DFT results

SeTeZr, sheet by DFT (r2SCAN) → N(E) within ~0.2 eV of EF 0.201 states/eV per atom
cubic perovskite BaO3Ti, input space group Pmmm, No. 47 by DFT (r2SCAN) (remark: doubtful: it includes the strain energy of another functional's geometry) → ΔEf -3.36 eV/atom [expt.: BaO3Ti (P4mm): formation enthalpy -1659.8 kJ/mol (298 K)]
Mo2NbS8W [Pmm2], -3% uniaxial deformation along [100] by PBE+D3(BJ) → energy relative to the unstrained structure 11.64 meV/atom, σ (uniaxial, tension positive) -7.086 GPa
C5Mo6 [C2/m], (001)-plane biaxial strain: +0.8% by PET-MAD-S 1.6 (machine-learned potential) → energy relative to the unstrained structure 1.704 meV/atom, mean in-plane normal stress in the tension-positive convention 2.962 GPa